Simulation summary

[PBEsol] CoFe in Pm-3m, shear plane (110), shear direction [1-11], remaining stresses zero: total magnetization per 2-atom cell under 0% shear strain = 4.46 μ_B, total magnetization per 2-atom cell under 1.4% shear strain = 4.46 μ_B, total magnetization per 2-atom cell under 3.5% shear strain = 4.45 μ_B, total magnetization per 2-atom cell under 7% shear strain = 4.44 μ_B, total magnetization per 2-atom cell under 10.5% shear strain = 4.41 μ_B, total magnetization per 2-atom cell under 14% shear strain = 4.36 μ_B